DFT results

Task: estimate the r2SCAN meta-GGA result for LiZn4P3 in R-3m.
Answer: mean Bader effective charge Q_B of Li 0.90 e, mean Bader effective charge Q_B of Zn 0.65 e and mean Bader effective charge Q_B of P -1.17 e

Task: estimate the r2SCAN meta-GGA result for orthorhombic AgAu2Ca3 in Cmmm.
Answer: mean Bader effective charge Q_B of Ca 1.37 e, mean Bader effective charge Q_B of Ag -1.11 e and mean Bader effective charge Q_B of Au -1.50 e

Task: estimate the r2SCAN meta-GGA result for tetragonal Ge3Ir4La2Mn in P-4m2.
Answer: mean Bader effective charge Q_B of La 1.63 e, mean Bader effective charge Q_B of Mn 0.74 e, mean Bader effective charge Q_B of Ir -1.16 e and mean Bader effective charge Q_B of Ge 0.22 e

Q: What does r2SCAN meta-GGA give for triclinic Au5Ga2Zn5 in P-1?
A: The mean Bader effective charge Q_B of Au is -0.73 e, the mean Bader effective charge Q_B of Zn is 0.52 e and the mean Bader effective charge Q_B of Ga is 0.54 e.

Task: estimate the r2SCAN meta-GGA result for HfNbPt4 in C2/m.
Answer: mean Bader effective charge Q_B of Hf 1.96 e, mean Bader effective charge Q_B of Nb 1.69 e and mean Bader effective charge Q_B of Pt -0.91 e

Q: What does r2SCAN meta-GGA give for Zn3(AsO4)2·4H2O in P-1?
A: The mean Bader effective charge Q_B of Zn is 1.40 e, the mean Bader effective charge Q_B of H is 0.64 e, the mean Bader effective charge Q_B of As is 2.83 e and the mean Bader effective charge Q_B of O is -1.25 e.

Q: What does r2SCAN meta-GGA give for tetragonal Ga8RhSc2 in P4/mmm?
A: The mean Bader effective charge Q_B of Sc is 1.42 e, the mean Bader effective charge Q_B of Rh is -1.07 e and the mean Bader effective charge Q_B of Ga is -0.22 e.

Task: estimate the r2SCAN+rVV10 result for orthorhombic GaTe2Y3 in Immm.
Answer: mean Bader effective charge Q_B of Y 1.66 e, mean Bader effective charge Q_B of Ga -2.05 e and mean Bader effective charge Q_B of Te -1.47 e

Q: What does r2SCAN meta-GGA give for orthorhombic Ir3Mn in Cmmm?
A: The mean Bader effective charge Q_B of Mn is 0.96 e and the mean Bader effective charge Q_B of Ir is -0.32 e.

Q: What does r2SCAN+rVV10 give for triclinic C15H9Cl2NO3 in P-1?
A: The mean Bader effective charge Q_B of C is 0.09 e, the mean Bader effective charge Q_B of H is 0.10 e, the mean Bader effective charge Q_B of O is -0.72 e, the mean Bader effective charge Q_B of N is 0.37 e and the mean Bader effective charge Q_B of Cl is -0.22 e.

Q: What does r2SCAN+rVV10 give for monoclinic BeCl4InK in P21/m?
A: The mean Bader effective charge Q_B of K is 0.86 e, the mean Bader effective charge Q_B of Be is 1.72 e, the mean Bader effective charge Q_B of In is 0.83 e and the mean Bader effective charge Q_B of Cl is -0.85 e.

Task: estimate the r2SCAN meta-GGA result for orthorhombic Ba2N2PtRh in Pmmm.
Answer: mean Bader effective charge Q_B of Ba 1.36 e, mean Bader effective charge Q_B of Pt -0.10 e, mean Bader effective charge Q_B of Rh -0.15 e and mean Bader effective charge Q_B of N -1.23 e

Q: What does r2SCAN meta-GGA give for Nd7Co6Al7 in P4/mbm?
A: The mean Bader effective charge Q_B of Nd is 1.20 e, the mean Bader effective charge Q_B of Co is -1.71 e and the mean Bader effective charge Q_B of Al is 0.26 e.

Task: estimate the r2SCAN meta-GGA result for Li3NdBi2 in P-3m1.
Answer: mean Bader effective charge Q_B of Li 0.86 e, mean Bader effective charge Q_B of Nd 1.56 e and mean Bader effective charge Q_B of Bi -2.07 e

Q: What does r2SCAN meta-GGA give for monoclinic Ir2NaO8Rb3 in C2/m?
A: The mean Bader effective charge Q_B of Rb is 0.88 e, the mean Bader effective charge Q_B of Na is 0.90 e, the mean Bader effective charge Q_B of Ir is 1.97 e and the mean Bader effective charge Q_B of O is -0.93 e.

Task: estimate the r2SCAN meta-GGA result for tetragonal AgAs4Pt3Sr2 in P-4m2.
Answer: mean Bader effective charge Q_B of Sr 1.45 e, mean Bader effective charge Q_B of Pt -0.75 e, mean Bader effective charge Q_B of Ag 0.02 e and mean Bader effective charge Q_B of As -0.17 e